First-principles data

With r²SCAN, we obtain for Pd8GaSi2 (C2/m) an elastic tensor component C44 of 70.1 GPa, an elastic tensor component C55 of 32.0 GPa, an elastic tensor component C66 of 59.8 GPa, an elastic tensor component C15 of -16.9 GPa, an elastic tensor component C25 of 6.9 GPa and an elastic tensor component C35 of -2.2 GPa.
Calculations on C4H6CuO6 (P21/c) with r2SCAN+rVV10 yield an E above hull of 156 meV per atom, a crystal binding energy relative to isolated atoms of 4.66 eV per atom and a density ρ of 2.34 g cm⁻³.